Computed values

Task: estimate the vdW-DF3-opt1 result for Ca₃Cu₄Ga₄(100) [I4̄3m] (11.2 Å film) (remark: doubtful: it includes the strain energy of another functional's geometry).
Answer: surface energy 1.34 J/m²

Task: estimate the LDA result for body-centered tetragonal tin(101) [I4/mmm] (7.7 Å film) (remark: doubtful: it includes the strain energy of another functional's geometry).
Answer: surface energy 0.48 J/m²
Measurements on Sn (I41/amd) find a mean surface energy of 0.68 J/m² (solid at melting point).

Q: What does r2SCAN+SOC give for RhPt₂(001) [I4₁/amd] (11.6 Å film) (remark: doubtful: it includes the strain energy of another functional's geometry)?
A: The surface energy is 2.41 J/m².

Q: What does PBEsol give for AuCuIn(100) [I4mm] (8.5 Å film)?
A: The surface energy is 1.07 J/m².

Task: estimate the LDA result for Ta₄C₂N(112̄0) [R3̄m] (7.8 Å film) (remark: doubtful: it includes the strain energy of another functional's geometry).
Answer: surface energy 3.73 J/m²

Q: What does r2SCAN+D3(BJ) give for the (0001) surface of Li2ZnSi [P63/mmc] (8.1 Å film) (remark: doubtful: it includes the strain energy of another functional's geometry)?
A: The surface energy is 0.61 J/m².

Task: estimate the LDA result for the (0001) surface of Pt3Pd [P63/mmc] (9.3 Å film) (remark: doubtful: it includes the strain energy of another functional's geometry).
Answer: surface energy 1.79 J/m²

Task: estimate the PET-OMAD-S (machine-learned potential) result for Sc₂Zn(100) [Pnma] (12.3 Å film).
Answer: surface energy 1.45 J/m²

Task: estimate the HSE06 result for LaIrAl₂(112̄0) [R3m] (6.5 Å film) (remark: doubtful: it includes the strain energy of another functional's geometry).
Answer: surface energy 1.36 J/m²

Q: What does optB88-vdW give for Rh₃Zn₂Al(010) [Cmmm] (18.9 Å film) (remark: doubtful: it includes the strain energy of another functional's geometry)?
A: The surface energy is 2.19 J/m².

Q: What does r2SCAN+D4+SOC give for the (110) surface of Rb2LiAlH6 [Fm-3m] (8.4 Å film) (remark: doubtful: it includes the strain energy of another functional's geometry)?
A: The surface energy is 0.46 J/m².

Task: estimate the MACE-MPA-0 (machine-learned potential) result for BaSn₂O₃(110) [C2/c] (15.0 Å film).
Answer: surface energy 0.30 J/m²

Task: estimate the r2SCAN+rVV10 result for V₂WFe(110) [Fm3̄m] (10.4 Å film) (remark: doubtful: the reference from which the result counts may be unsound).
Answer: surface energy 2.83 J/m²

Q: What does r2SCAN+rVV10 give for NiAu(001) [P4/nmm] (6.9 Å film)?
A: The surface energy is 1.30 J/m².

Task: estimate the HISS result for the (11-20) surface of IrRhZn4Si2 [P-6m2] (4.0 Å film) (remark: doubtful: it includes the strain energy of another functional's geometry).
Answer: surface energy 1.72 J/m²

Q: What does TM give for Sc₃Pd₂Cu(110) [P4/mmm] (4.6 Å film) (remark: doubtful: it includes the strain energy of another functional's geometry)?
A: The surface energy is 1.51 J/m².